{"compound": "Hf3TiNb2N6(100) surface", "space_group": "C2/m", "system": "13.4 Å thick film", "method": "GGA-PBE", "work function φ [eV]": 2.56}